Within rev-vdW-DF2, the decomposition of surface-bound CH<sub>3</sub>OH to surface-bound CH<sub>3</sub> and OH on silicon-terminated NiSi<sub>2</sub>(111) is found to have a d(C–O) at the transition state for the bond being cleaved of 2.07 Å, a transition-state imaginary-mode wavenumber with immobile slab atoms, sign dropped of 384 cm⁻¹, a net Bader charge of the adsorbate at the transition state of -0.48 e and a ΔE<sub>ZPE</sub>‡ for the forward reaction of -0.16 eV.